First-principles data

formula & symmetry & case & functional & remark & result \\
\hline
bare ruthenium(0001) & - & (benzene)(1,3-cyclohexadiene)ruthenium adsorbed on a full inhibitor layer of (dimethylamino)trimethylsilane (bound by SiMe3(NMe2) → SiC5H14N* + ½ H2; 1.9 per nm²), less one molecule per cell,, cell footprint 1.57 nm² & r²SCAN+rVV10 & - & nearest-neighbor distance from the molecule's C to surface Ru 2.19 angstrom; interatomic distance of the closest molecule–surface ruthenium–ruthenium pair 2.40 angstrom; Ru height of the precursor above the pristine layer's top heavy atom -2.5 angstrom; net QTAIM (Bader) charge of the adsorbed species -0.51 e \\
single Si vacancy at the Si-terminated (10$\bar{1}$0) surface of C40 NbSi$_{2}$ & - & lowest-energy displacement pattern found for the top atoms in the termination's own unit cell & PBEsol + transition-state theory with r²SCAN vibrations & the same calculation in r2SCAN missed its lab check on pure metals' adatoms & log10 of the defect diffusivity perpendicular to [010] in cm²/s at 300 °C -21.7; log10 of the mass-transfer surface diffusivity δ$_{s}$·D$_{s}$ in cm^3/s across [010] at 100 °C, stoichiometric composition -44.0; log10 of the mass-transfer surface diffusivity δ$_{s}$·D$_{s}$ in cm^3/s across [010] at 300 °C, stoichiometric composition -31.7; log10 of the mass-transfer surface diffusivity δ$_{s}$·D$_{s}$ in cm^3/s across [010] at 400 °C, stoichiometric composition -28.3 \\
gas-phase electron-impact dissociative ionization BCl(OH$_{2}$) + e⁻ → Cl⁺ + B(OH$_{2}$) + 2e⁻ & - & - & B2GP-PLYP-D3(BJ)//ωB97X-D3(BJ) & not checked against measurements & thermochemical onset at 0 K 17.96 eV \\
β-Ga2O3 & C2/m & interstitial O, charge -1, spin 1/2, about Ci symmetry, nucleus: Ga with 5 O at 1.86 to 2.00 Å, 2.0 Å from the atom with the most spin, mean of 2 alike & HSE06 hybrid DFT & this charge is never the stable one & ⁶⁹Ga quadrupole coupling constant -18.4 MHz; quadrupole asymmetry parameter 0.71; Voronoi atomic spin population ρ -0.009 electrons; N$_{s}$↑ − N$_{s}$↓ in the atom's PAW sphere -0.005 electrons; atomic p spin population ρ$_{p}$ (PAW sphere) -0.007 electrons \\
gas-phase reaction AlH(CH3)Br → AlHBr + CH3 & - & - & ωB97M-V//PBE0-D3(BJ) & not checked against measurements & enthalpy of reaction at 298 K 352.6 kJ mol⁻¹ \\
gas-phase ion-pair formation e⁻ + GaMe(NMe2)2 → Ga(NMe2)2⁺ + CH3⁻ + e⁻ & - & - & ωB97M-V//ωB97X-D3(BJ) & not checked against measurements & thermochemical onset at 0 K 9.46 eV \\
bare Mo(110) surface relative to amorphous HfO$_{2}$ with 6.7 OH nm⁻² & - & initial uptake of tetrakis(tert-butoxo)hafnium with no inhibitor, P$_{prec}$ = 10 Pa & transition-state theory on optB88-vdW//r²SCAN+rVV10 (no better than guessing on published processes) & r2SCAN+rVV10 missed its lab check on sticking probabilities; first steps on ideal surfaces, not a film's selectivity; one patch of a glass that a learned potential made; this approach missed its lab check on selectivity; uptake on Mo(110) may be too high & log10 of the Mo(110)/HfO$_{2}$ uptake rate ratio at 150 °C 0.0; log10 of the Mo(110)/HfO$_{2}$ uptake rate ratio at 250 °C 0.0; log10 of the Mo(110)/HfO$_{2}$ uptake rate ratio at 350 °C 0.0 \\
gaseous ZrCl3(OCH2CF3) & - & name: trichloro(2,2,2-trifluoroethoxo)zirconium & binary-encounter-Bethe (BEB) theory on Hartree-Fock orbitals with an ωB97M-V threshold & not checked against measurements; Hartree-Fock's electronic state may differ from DFT's & maximum of the total ionization cross section σ$_{ion}$(E) for electron collisions 19.1 Å²; electron energy at the ionization cross section maximum 88 eV \\
the gas-phase dissociative ionization e⁻ + TiMeF2 → TiF2⁺ + CH3 + 2 e⁻ & - & - & CCSD(T)//ωB97X-D3(BJ) & not checked against measurements & thermochemical onset at 0 K 10.75 eV \\
clean Si(001)-2×1 & - & reaction AsH3(g) → AsH2* + H* (dissociative adsorption; AsH2 goes to the Si atom and H to the P atom) at the two atoms of one dimer (bare Si and bare P), 2.36 nm² cell & r²SCAN+rVV10 & the adsorbed state is at another site & ΔZPE‡ (transition state minus adsorbed state) -0.09 eV; change in zero-point energy on adsorption, before reaction 0.07 eV \\
V_O near an interface of HfO$_{2}$/SiO$_{2}$/Si(001) & - & 0.3 Å into the Si from interface 1, the upper (001) face of Si against SiO2, total charge 0, reaction: Si-Si + HF → Si-F + H-Si & HSE06 hybrid DFT & one path at one site in one model; not checked against measurements & energy of the initial state with respect to the neutral site plus free HF 0.36 eV; final-state energy, E$_{FS}$, with the bare neutral site and HF in the gas phase as the energy zero -0.04 eV \\
monoclinic hafnia & P2$_{1}$/c & Rh interstitial (Rh$_\text{i}$), net magnetization 1 μB (q = +4), 0 μB (q = +3) & HISS & an unsure charge correction; such values missed their lab check & vertical luminescence energy for conduction-band electron capture, initial defect charge +4 5.20 eV \\
parallel bilayer of CdI2-type CaCl2 on InSe in AbbA CaB stacking & - & stacking order: bottom → top, anions: uppercase, in-plane lattices: strained to match & r²SCAN+rVV10 & not checked against measurements & valence-band maximum (VBM) energy referenced to the upper vacuum level, at a fraction 0.22 of the path from Γ to K -6.170 eV; VBM weight on layer 1 from the bottom 97 %; VBM weight on layer 2 from the bottom 3 %; E$_{CBM}$(Γ) − E$_{vac}$ (top side) -4.211 eV; proportion of the conduction-band-edge state localised in layer 1 from the bottom 98 %; proportion of the conduction-band-edge state localised in layer 2 from the bottom 2 % \\
Si–O bond cleavage by H$_{3}$PO$_{4}$ in the low-k organosilicate cluster model Si(CH$_{3}$)(OH)$_{2}$-OSiH$_{3}$ in aqueous solution & - & 3 extra explicit H2O, [etchant] = 1 M, associative pathway & ωB97M-V/C-PCM//B3LYP-D4 & this method missed its lab check & free energy of the pre-reaction complex with respect to the isolated reactants at 25 °C 15.9 kJ mol⁻¹; first transition-state free energy referenced to the reactants at infinite separation (silicon–oxygen bond formation, 25 °C) 75.7 kJ mol⁻¹; free energy of the adduct intermediate relative to the isolated reactants at 25 °C 70.4 kJ mol⁻¹; ΔG$_{TS2}$ (Si-O breaking + H transfer, T = 25 °C, relative to the free reactants) 86.9 kJ mol⁻¹; relative free energy of the product complex (PC) at 25 °C, with the sum of the isolated reactants set to zero 19.8 kJ mol⁻¹ \\
amorphous In-Ga-Zn oxide (In:Ga:Zn = 1:3:6) & - & O atom (neighbours Ga at 1.79 Å (which has 4 O), Zn at 1.89 Å (4 O), Zn at 1.97 Å (5 O)), defect-free, quenched sample 2, 1 eV broadening, energy scale calibrated to ZnO's measured peak & r²SCAN with a full core hole & not checked against measurements; a learned potential made the glass & O K-edge XAS peak cross-section (1st of 2 peaks) 1.27 Mb; O K-edge absorption cross section at the 2nd of 2 peaks 0.46 Mb \\
bare CoSi$_{2}$(111) slab whose topmost trilayer is Si–Co–Si & - & surface Co atom (bonded to 7 Si, and to Cl of the adsorbate; 0.5 Å below the adsorbate-free surface's top heavy atom) beside reacted HfCl4 (split into Cl3Hf (on Co and Si) and Cl (on Co and Si)), adsorbate coverage of 0.91 per nm² & RPBE ΔSCF on r²SCAN+rVV10 geometries & its lab check passed, but had no case like this; other products may be lower & Co 2p3/2 chemical shift referenced to the substrate's own Co 2p3/2 line -0.28 eV \\